Computed values

ordered In0.5Ga0.5As0.75Sb0.25 (No. 156)
functional: r2SCAN+D3(BJ)-ATM
volume: 27 Å³ per atom

MgZnCdHgSe4 (I-4)
functional: r2SCAN meta-GGA
volume: 27 Å³ per atom